{"compound": "ordered Ga0.5Al0.5P", "space_group": "R3m", "system": "(11-20) face, 7.8 Å film", "method": "r2SCAN", "electron affinity (EA) [eV]": 4.20}